Simulation summary

Formula; Method; Remark; Result
CHCC* dissociation into CH* + C2* on the nitrogen-terminated (10-11) surface of ε-TaN; rev-vdW-DF2; -; "C-C distance in the transition state (breaking bond) 2.06 Å; magnitude of the transition state's imaginary frequency (rigid slab) 180 cm-1; net Bader charge on the adsorbate in the transition state -1.48 e; zero-point correction to the forward barrier 0.01 eV"
CH2CH(ads) → CH2(ads) + CH(ads) on Al-terminated ZrAl3-type ZrAl3(110); rev-vdW-DF2; -; "C-C distance in the transition state (breaking bond) 2.19 Å; magnitude of the transition state's imaginary frequency (rigid slab) 385 cm-1; net Bader charge on the adsorbate in the transition state -2.63 e; zero-point correction to the forward barrier -0.15 eV"
isomerization of cyclic CCCHCHCH(ads) to CHCHCHCC(ads) over Hf/N-terminated HfN (100); rev-vdW-DF2; "the saddle has no imaginary mode on a rigid slab; the barrier may be too low, as DFT didn't follow the whole path"; "C-C distance in the transition state (breaking bond) 2.54 Å; net Bader charge on the adsorbate in the transition state -1.81 e; zero-point correction to the forward barrier -0.12 eV"
CHCHCCHCHCHCCH* dissociation into CHCCHCHCHCCH* and CH* on Rh(100); rev-vdW-DF2; -; "C-C distance in the transition state (breaking bond) 1.66 Å; magnitude of the transition state's imaginary frequency (rigid slab) 352 cm-1; net Bader charge on the adsorbate in the transition state -0.97 e; zero-point correction to the forward barrier -0.11 eV"
the reaction cyclo[CCCH2CHCCCHCH]* → CCH2CHCCCHCHC* on Ir(100); rev-vdW-DF2; -; "C-C distance in the transition state (breaking bond) 2.02 Å; magnitude of the transition state's imaginary frequency (rigid slab) 498 cm-1; net Bader charge on the adsorbate in the transition state -0.77 e; zero-point correction to the forward barrier -0.10 eV"